Computed values

With LMBJ, we obtain for Cd2SeTe (P-4m2, #115) (-2.25% uniaxial strain along [001]) a calculated VBM–CBM gap of 1.66 eV.
With r2SCAN0, we obtain for CsLi2TeI (I4mm, #107) a calculated VBM–CBM gap of 4.50 eV.
With HSE06, we obtain for NaCl (+0.8% biaxial strain in the (110) plane) a calculated VBM–CBM gap of 6.48 eV. Experimentally, unstrained NaCl (NaCl structure, Fm-3m) has a band gap of 8.5 eV (approximate value).
Calculations on CuAu2PdIn (P3m1) with BEEF-vdW yield a calculated VBM–CBM gap of 0.00 eV.
Calculations on Mg4ZnS4Te (Imm2) with GAM yield a calculated VBM–CBM gap of 1.43 eV.
Calculations on Sc2C3N6 (R-3c) with HSE06 yield a calculated VBM–CBM gap of 4.71 eV.
With rMS-RPBEl, we obtain for CuAl4Si (R-3m) (on the lattice of PtAl4Si) a calculated VBM–CBM gap of 0.00 eV.
With HSE06+D3, we obtain for 3R-MoS2 (R3m) (-1% uniaxial strain along [1-100]) a calculated VBM–CBM gap of 1.60 eV.
Calculations on RbICl2 (R-3m, #166) with WC yield a calculated VBM–CBM gap of 1.87 eV.
Calculations on MgPbCdZnTe4 (P2/m, #10) with HSE06 yield a calculated VBM–CBM gap of 0.27 eV.
With LDA, we obtain for Rb2KTlBr4 (P2/m, #10) (on the lattice of Rb2KTlI4) a calculated VBM–CBM gap of 3.46 eV.
Calculations on Ca3Zn2P4 (C2/m) with MS-PBEl yield a calculated VBM–CBM gap of 0.00 eV.
Calculations on GaAl4N5 (I4/m) with PBEsol yield a calculated VBM–CBM gap of 3.25 eV.
With TASK, we obtain for KAg3ZrSe4 (P-43m) (-0.8% uniaxial strain along [110]) a calculated VBM–CBM gap of 2.49 eV.
With r2SCAN+SOC, we obtain for BaInAl (I4/mmm, #139) a calculated VBM–CBM gap of 0.00 eV.
Calculations on SrMgBeN2 (I4mm, #107) with HSE12s yield a calculated VBM–CBM gap of 1.12 eV.